Within GGA-PBEsol, ZrTiAs [I4/mmm] (at 15 GPa) is found to have a mean atomic volume of 15.8 Å³ per atom.